Computed values

InCu7O4 (space group P2/m) was studied in DFT-PBE (remark: doubtful: the gap is so narrow that the bands may be inverted), where its hole effective mass (harmonic mean over directions) equals 0.898 mₑ.

famatinite Cu3SbS4 ((001) in-plane biaxial strain of +1.5%, no out-of-plane cell relaxation) was studied in DFT-r2SCAN, where its energy relative to the unstrained structure equals 4.058 meV atom⁻¹ and its average in-plane stress (tensile positive) equals 2.328 GPa.

Within DFT-PBEsol, WMo3N4 (space group P-6m2) is found to have a volume of 9.9 Å³/atom.

Within rigid-ion Morse (force field), ilmenite-type ZnGeO3 (space group R-3) (+1% uniaxial strain along [1-100]) is found to have a volume of 9.8 Å³/atom.